Calculated properties

At the r2SCAN+rVV10//rev-vdW-DF2 level, Al(CH3CH(CH2)CH3)2(hfac) adsorbed on Al/Cu-terminated θ-CuAl2(101) (hfac: hexafluoroacetylacetonate) (remark: the same calculation in rev-vdW-DF2 missed its lab check on binding energies; the surface itself rearranges) shows a free energy of adsorption with harmonic vibrational contributions at 200 °C and 10 Pa of -0.53 eV, a free energy of adsorption with harmonic vibrational contributions at 300 °C and 10 Pa of -0.20 eV and a free energy of adsorption with harmonic vibrational contributions at 400 °C and 10 Pa of 0.13 eV. According to LAK on r2SCAN geometries, a Ga atom (neighbours O at 1.84, 1.84 and 1.89 Å; H at 1.60 Å; nearest metal Ga at 3.07 Å; 1.6 Å from the defect) at an O vacancy holding one H (charge 0; as H on metal; the missing O was bonded to 1 In, 1 Ga and 1 Zn; nearest metals Ga at 1.7 Å, Zn at 2.2 Å, In at 2.3 Å, Ga at 2.8 Å and Ga at 3.3 Å) in amorphous InGaZnO4 of low density (5.53 g/cm³) (remark: not checked against measurements; a learned potential made the glass; it may ionize in a larger cell; the isotropic part lacks core polarization; this form is never the stable one in HSE06) has an isotropic component of the ⁶⁹Ga hyperfine coupling tensor of 302 MHz, a principal value of A(⁶⁹Ga) with the smallest magnitude of 289 MHz, a principal ⁶⁹Ga HFCC (middle in magnitude) of 289 MHz and a ⁶⁹Ga hyperfine coupling A_zz (largest-magnitude principal value) of 330 MHz. According to optB88-vdW on rev-vdW-DF2 geometries, an ordered monolayer of the sulfonic acid C8H18O3S (R-SO3H → RSO3* + H*, R = octyl, H* on a surface anion) on uncoated hexagonal La2O3 (0001) (remark: not checked against measurements; a small difference, which magnifies errors; at one density or more, includes a rearrangement of the surface) has a ΔE_rxn per additional molecule for a coverage change from 2.99 to 3.74 nm⁻² (exothermic if negative) of -3.6 eV and a ΔE_rxn per additional molecule for a coverage change from 3.74 to 4.99 nm⁻² (exothermic if negative) of -0.6 eV. According to one-shot HSE06 on r2SCAN+rVV10 orbitals and geometries, an unsupported 5-cation-layer Hf0.5Zr0.5O2 (101) slab cleaved from the tetragonal P42/nmc phase (layered order with alternate Hf and Zr planes, 3.6 × 3.6 × 5.2 Å reference cell for indices, 1×2 in-plane repeat, no surface passivation) (remark: not checked against measurements; it may have no barrier to the lower form; only metastable) has a surface energy (mean of both faces) of 1.1 J/m^2 and a relative energy ΔE referenced to monoclinic P21/c bulk of 447.2 meV per cation. At the r2SCAN ΔSCF level, an In atom (with a share of the trapped electrons; neighbours O at 2.10, 2.14, 2.21 and 2.57 Å; nearest metal Ga at 2.67 Å; 1.56 Å from the defect) at an O vacancy with one H 2.0 Å away (charge -1; as H on metal; the missing O was bonded to 1 In and 2 Ga; the metals nearest to the vacant site are Ga at 1.5 Å, In at 1.6 Å, Ga at 2.3 Å, Ga at 3.3 Å and Zn at 3.6 Å) in amorphous In-Ga-Zn oxide (In:Ga:Zn = 1:4:1) (remark: not checked against measurements; a learned potential made the glass; metals trap two of the electrons, and in HSE06 such forms are almost never as stable as charge +1; without the cell's charged background, about 0.2 eV higher per unit of positive charge) shows a XPS chemical shift ΔE_b of the In 3d level relative to its mean in the defect-free film of -0.35 eV. According to r2SCAN+rVV10//rev-vdW-DF2, the reaction SiH3N(CH3)2* → N(CH3)2* + SiH3* on Si-terminated tetragonal MoSi2(112) precovered with 2.4 (CH3)3CN per nm² (simulation cell of 1.65 nm² in the surface plane) (remark: the same calculation in rev-vdW-DF2 missed its lab check on clean surfaces' barriers; DFT didn't follow the whole path) has a transition-state energy relative to the adsorbed reactant of 1.13 eV and an E_TS − E(gas-phase reactant) of 0.74 eV. According to DD-PBE0 on HSE06 geometries, antisite Si on the C sublattice adjacent to a N dopant on a C site in 4H-SiC (P63mc) (4H polytype, charge 0, spin 1/2, on the hexagonal site of C and the quasi-cubic site of C, about Cs symmetry, nucleus: N with 4 Si at 1.88 to 1.91 Å, part of the defect, 1.91 Å from the atom with the most spin) (remark: this charge is never the stable one) has a ¹⁴N isotropic hyperfine coupling constant of 85.1 MHz, a nitrogen-14 anisotropic hyperfine parameter (A∥ − a)/2 of 0.76 MHz, a ¹⁴N quadrupole coupling constant e²qQ/h of -0.87 MHz and a N↑ − N↓ in the atom's Voronoi cell of 0.058 electrons. At the DD-PBE0 + transition-state theory with r2SCAN prefactors level, H_i in a-In-Sn-Zn-O (In:Sn:Zn = 1:1:1) (mean across samples) (remark: a learned potential made the glass; the activation energy is too high, to judge by measurements on In-Ga-Zn oxides) shows an activation energy of diffusion for the defect in the +1 charge state, 100–400 °C of 1.32 eV. According to transition-state theory with Eckart tunneling on r2SCAN-D4//ωB97X-D3(BJ), the protonolysis reaction Pt(CH3)2(CO)2(g) + HI(g) → Pt(CH3)I(CO)2(g) + CH4(g) (remark: the same calculation in ωB97M-V missed its lab check on rates) has a log₁₀ of the rate coefficient in cm³ molecule⁻¹ s⁻¹ at 100 °C in the high-pressure limit of -19.9, a log₁₀ of the rate coefficient in cm³ molecule⁻¹ s⁻¹ at 200 °C in the high-pressure limit of -18.6, a log₁₀ of the rate coefficient in cm³ molecule⁻¹ s⁻¹ at 300 °C in the high-pressure limit of -17.7 and a log₁₀ of the rate coefficient in cm³ molecule⁻¹ s⁻¹ at 400 °C in the high-pressure limit of -17.0. At the RPBE//r2SCAN+rVV10 level, the reaction Y* + 3 F* + HBr(g) → Y vacancy + YF2Br(g) + HF(g) at a top Y atom (originally bonded to 8 F) on YF3(010) (1.66 nm² cell) (remark: r2SCAN+rVV10 missed its lab check on which materials etch) shows a net reaction energy per atom removed of 3.51 eV. According to ωB97X-D3(BJ), the gas-phase abstraction SiH2I2 + GeH3 → SiH2I + GeH3I has a reacting Si-I bond length in reactant 1 of 2.41 Å, a MBO of the reacting Si–I bond in reactant 1 of 1.18 and a net charge on the Si atom in reactant 1 by Hirshfeld partitioning of 0.24 e. At the r2SCAN on HSE06 geometries level, a H interstitial adjacent to a W dopant on a Hf site in monoclinic HfO2 (charge -1, spin 1, about C1 symmetry, nucleus: O with 1 W at 2.01 Å and 2 Hf at 2.01 to 2.08 Å, 2.01 Å from the atom with the most spin) (remark: in a test radical the isotropic part was over 25% off the all-electron value) shows a Fermi contact hyperfine coupling a_iso of ¹⁷O of -5.96 MHz and an axial component of the ¹⁷O hyperfine tensor, (A∥ − A_iso)/2 of 2.55 MHz. According to HISS, a Cr dopant on a B site in BN (F-43m) (total spin moment of 3 μB in the 0 charge state and 4 μB in the -1 charge state) (remark: such values missed their lab check) has an E_em for electron capture at q = 0 (vertical, if radiative) of 1.41 eV, an E_abs for electron photoemission to the conduction band from q = -1 (vertical) of 2.63 eV, a vertical photoluminescence energy for hole capture at charge -1 of 4.02 eV and a vertical photoionization energy for hole emission from charge state 0 of 5.25 eV. At the rev-vdW-DF2 on r2SCAN+rVV10 geometries level, one Ar atom in glassy WO3 (in the limiting constriction of one cell, whose centre lies 3.4 Å from the nearest atom of the undistorted network, shortest contact 3.40 Å for Ar···O) (remark: not checked against measurements; a learned potential made the glass; its cells are open ones, with large voids; one of the path's saddles is unconfirmed, so the barrier may be too low) shows a permeation activation energy E_P (maximum along the most favorable pathway through the glass, measured from the free gas) of -0.10 eV. According to HSE06 on r2SCAN+rVV10 geometries, strontium and titanium co-doped AlN, hexagonal BN-like polymorph with planarity enforced, 12.5% and 12.5% of cation sites respectively (fully relaxed Al36Sr6Ti6N48 supercell, one special quasi-random structure) (remark: not checked against measurements) has a relative energy with respect to the wurtzite phase of 211.1 meV per formula unit. At the GGA-PBEsol level, a single Ag adatom on W(211) (remark: the same calculation in r2SCAN+rVV10 missed its lab check on barriers; the search for paths was incomplete; a saddle lies slightly off the traced path) shows an activation energy for adatom hopping along the easiest direction of 0.256 eV and a ΔE_hop, second easiest direction of 0.744 eV. At the HSE06 on r2SCAN geometries level, an O atom (bonded to 3 Ga; 3.64 Å from the defect) at interstitial H (charge -1; as H on metal; nearest metals Zn at 1.7 Å, Ga at 1.8 Å, Zn at 3.1 Å, Zn at 3.2 Å and Ga at 3.2 Å) in amorphous Ga-Zn oxide (Ga:Zn = 1:1) (remark: such values missed their lab check; a learned potential made the glass; usually not the lowest form at this charge) shows a ¹⁷O quadrupole coupling constant (C_Q) of 5.64 MHz. At the HSE06 on r2SCAN geometries level, an additional Ag atom in organosilicate glass (SiCOH) with a 25% fraction of CH2 bridging groups (charge state q = 0, lowest-energy site per supercell, averaged over supercells) (remark: not checked against measurements; the glass is a bond-switching model) shows an insertion energy relative to an isolated Ag atom of 0.04 eV. At the r2SCAN on HSE06 geometries level, a Ge dopant on a Zr site adjacent to a C dopant on an O site in m-ZrO2 (charge +1, spin 1/2, on the O site with 4 Zr at a mean 2.21 Å, about C1 symmetry, nucleus: C with 1 O at 1.41 Å, 1 Ge at 1.90 Å and 2 Zr at 2.33 to 2.72 Å, part of the defect and with the most spin) (remark: this charge is never the stable one; in a test radical the isotropic part was over 25% off the all-electron value) shows an isotropic ¹³C hyperfine coupling constant of 170 MHz and a dipolar ¹³C hyperfine coupling constant T (A∥ = a_iso + 2T) of 70.3 MHz. At the B2GP-PLYP-D3(BJ)//ωB97X-D3(BJ) level, the gas-phase dissociative ionization e⁻ + ZrCl3(hfac) → ZrCl2(hfac) + Cl⁺ + 2 e⁻ (hfac: hexafluoroacetylacetonato) (remark: not checked against measurements) shows a 0 K thermochemical threshold energy of 16.65 eV. According to HSE06 on r2SCAN geometries, an O atom (bonded to 2 In, 1 Ga and 1 Zn; 3.51 Å from the defect) at interstitial H (charge +1; as a hydroxyl; nearest metals Ga at 2.4 Å, Ga at 2.5 Å, Ga at 2.6 Å, In at 2.8 Å and Zn at 2.8 Å) in amorphous In-Ga-Zn oxide (In:Ga:Zn = 2:3:1) (remark: such values missed their lab check; a learned potential made the glass) has a ¹⁷O quadrupole coupling constant (C_Q) of 5.71 MHz. At the HSE level, Fe-on-In substitutional defect near the amorphous HfO2/amorphous In3GaZn2O8 heterointerface (0.7 Å into the amorphous In3GaZn2O8 from interface 2, at a site bonded to 6 O, Fermi level at the VBM of amorphous In3GaZn2O8, against bcc Fe and tetragonal In) (remark: one site in one model; a hybrid's energy for a metal is a doubtful reference; not checked against measurements) shows an E_form(q = 0) of 0.11 eV and an E_form(q = -1) of 2.83 eV. At the ωB97M-V/SMD//B3LYP-D4 level, the first transition state in the aqueous cleavage of the Si-O bond of Si(NH2)(OH)2-OSiH3 (a cluster model of silicon oxynitride) by F⁻ with NH4⁺ (3 further explicit waters, etchant at 1 mol/L, its parts already together, associative path; at this point: Si-F forms) shows a Wiberg bond order between the central Si and the leaving O of 0.64, an IAO-derived charge of the silicon center of 1.86 e, an IAO-derived partial atomic charge on the O being displaced of -1.03 e and a Wiberg index for the partially formed Si-F bond of 0.20. According to r2SCAN with HSE06 band edges, a Pb dopant on an Al site in luzonite Ga0.75Al0.25As (alloy with an ordered atomic arrangement) (remark: this method missed its lab check on levels) has a zero-phonon energy for hole capture at a centre of charge 0 of 1.35 eV, a reorganization energy for hole capture by the q = 0 defect of 0.15 eV, a ⟨ħω⟩ (h⁺ capture, initial q = 0) of 23 meV, a lower bound to the Huang-Rhys S factor for hole capture at a centre in charge state 0 of 6.3, a classical hole capture barrier from the configuration coordinate diagram (initial charge 0) of 2.46 eV and a spectral width of the emission at T = 300 K (h⁺ capture, initial q = 0) of 0.21 eV. According to PBEsol ΔSCF on r2SCAN+rVV10 geometries, an O atom (bonded to C, and to Ru of the surface; accepting an H bond from O) of intact adsorbed 2,2,6,6-tetramethyl-3,5-heptanedione (enol) on pristine Ru(0001) (coverage = 0.63/nm2) (remark: its lab check passed, but had no case like this) has an O 1s binding energy (referenced to the Fermi level, calibrated to one measured line) of 530.74 eV. According to r²SCAN, Sn on Ga's site with added H near the interface of amorphous Al2O3 on β-Ga2O3(-201) (0.5 Å deep, β-Ga2O3 side of interface 1) (remark: one site in one model; shallow levels aren't counted; includes a wider rearrangement of the stack) has a favored defect charge state with the Fermi level at E_V of β-Ga2O3 of 2 e and a lowest-formation-energy charge state, E_F at CBM of β-Ga2O3 of 0.00 e. At the r²SCAN level, a Si dangling bond (backed by three Si) near the interface of HfO2 on Si(001) (0.6 Å into the Si from interface 1, the upper (001) face of Si against HfO2, total charge -1, reaction: Si-H + H in a bond of the channel → bare Si + H2) (remark: one path at one site in one model; the products have a lower arrangement; only H's modes are counted; the same calculation in HSE06 missed its lab check) shows a zero-point vibrational energy (ZPVE) correction to the forward barrier height, with H of -0.118 eV, a ΔE_ZPE‡ (forward, D) of -0.084 eV, a ZPE(transition state) − ZPE(final state) for hydrogen of -0.084 eV, a ΔE_ZPE,rev (D) of -0.059 eV, a zero-point energy correction to the reaction energy, with hydrogen of -0.034 eV and a ZPE correction to the reaction energy (D) of -0.024 eV. According to transition-state theory on r2SCAN+rVV10, the reaction Nb-O + NH3 → Nb-NH2 + H-O of one molecule with one Nb-O bond in glassy Nb2O5 (a single 1.86 Å bond, picked for its low product energy, between the attacked Nb (bound to 5 O) and the leaving O (bound to 2 Nb, bond angle 110°)) (remark: not checked against measurements; a learned potential made the glass; other bonds change too; may be several orders of magnitude too high; the search is unsure in glasses with a metal; the attacked bond doesn't fully break; no tunnelling or back reaction) has a log10 of the rate constant in s⁻¹ from the pre-reaction complex at 25 °C of -4.1. At the RPBE//rev-vdW-DF2 level, the reaction MoO2I2* → MoO2I* + I* on Mo(110) precovered with 10.7 CO per nm² (1.12 nm² cell) (remark: the layer rearranges into a higher form than its reference, and a lower one may exist; the barrier may be too high, as the path starts above the reactants' lowest state; the saddle has no imaginary mode on a rigid slab; the reactant is unbound in this method, so this means little) shows a transition-state energy relative to the adsorbed reactant of 1.25 eV. According to r²SCAN, amorphous Ga-Sn oxide (Ga:Sn = 1:1) (remark: a learned potential made the glass; not checked against measurements; sensitive to soft modes) has an ionic part of the static dielectric constant of 8.6. According to ωB97M-V/SMD//B3LYP-D4 with no outer waters, [Co(H2PO4)3(H2O)3]⁻(aq) (octahedral, quartet, ligand bound by 3 phosphoryl O, protonated at phosphoryl O ×6; ligand, in any protonation state: phosphate) has an intrinsic atomic orbital partial charge on cobalt of 1.42 e, a mean intrinsic atomic orbital (IAO) charge per H2PO4 ligand of -0.85 e, an average intrinsic atomic orbital (IAO) charge per coordinated water molecule of 0.04 e, a max q_IAO(H) of 0.441 e and an integrated spin density on Co of 2.80. At the DLPNO-CCSD(T)/CBS//B3LYP-D4 plus ωB97M-V/SMD solvation level, hydrolytic cleavage of the aluminum–phosphorus bond of the AlP model compound AlCl2(H2O)-PH2 by H3O⁺ in aqueous acid (3 extra explicit H2O, [etchant] = 1 M, hydrolysis pathway) (remark: this method missed its lab check; the vibrations don't confirm a saddle; includes the metal's uptake of water; the metal may hold too few waters) shows a ΔG of TS2 vs. separated reactants (Al–P cleavage, 25 °C) of -66.3 kJ/mol.